We ran ωB97M-V without VV10//ωB97X-D3(BJ) on gaseous FeCp (name: (cyclopentadienyl)iron) (remark: not checked against measurements; a ground state's spin is unsure) and found that its isotropic static electronic polarizability is 13.8 Å^3.

We ran ωB97M-V without VV10//ωB97X-D3(BJ) on gaseous MoCl5(NMe3) (name: pentachloro(trimethylamine)molybdenum) (remark: not checked against measurements) and found that its isotropic static electronic polarizability is 25.5 Å^3.

We ran ωB97M-V without VV10//ωB97X-D3(BJ) on gaseous TeCl(NCO) (name: chloro(isocyanato)tellurium) (remark: not checked against measurements) and found that its isotropic static electronic polarizability is 10.9 Å^3.

We ran ωB97M-V without VV10//ωB97X-D3(BJ) on gaseous NbCl5(PH3) (name: pentachloro(phosphine)niobium) (remark: not checked against measurements) and found that its isotropic static electronic polarizability is 22.4 Å^3.

We ran ωB97M-V without VV10//ωB97X-D3(BJ) on gaseous Si(OH)2(OEt)2 (name: diethoxydihydroxysilane) (remark: not checked against measurements) and found that its isotropic static electronic polarizability is 13.1 Å^3.

When gaseous PdF4 (name: palladium tetrafluoride) is calculated with ωB97M-V without VV10//ωB97X-D3(BJ) (remark: not checked against measurements), the isotropic static electronic polarizability is 7.88 Å^3.

We ran ωB97M-V without VV10//ωB97X-D3(BJ) on gaseous CuCl(NH3) (name: amminechlorocopper) (remark: not checked against measurements) and found that its isotropic static electronic polarizability is 7.50 Å^3.

When gaseous TeO2Br2 (name: dibromodioxotellurium) is calculated with ωB97M-V without VV10//ωB97X-D3(BJ) (remark: not checked against measurements), the isotropic static electronic polarizability is 13.5 Å^3.

When gaseous WF6(PMe3) (name: hexafluoro(trimethylphosphine)tungsten) is calculated with ωB97M-V without VV10//ωB97X-D3(BJ) (remark: not checked against measurements), the isotropic static electronic polarizability is 16.6 Å^3.

We ran ωB97M-V without VV10//ωB97X-D3(BJ) on gaseous Y(EtCp)2 (name: bis(ethylcyclopentadienyl)yttrium) (remark: not checked against measurements) and found that its isotropic static electronic polarizability is 39.2 Å^3.

We ran ωB97M-V without VV10//ωB97X-D3(BJ) on gaseous NO3 (name: the neutral radical of the nitrato ligand) (remark: not checked against measurements) and found that its isotropic static electronic polarizability is 4.19 Å^3.

When gaseous SnH2(OMe2) (name: (dimethyl ether)dihydridotin) is calculated with ωB97M-V without VV10//ωB97X-D3(BJ) (remark: not checked against measurements), the isotropic static electronic polarizability is 12.3 Å^3.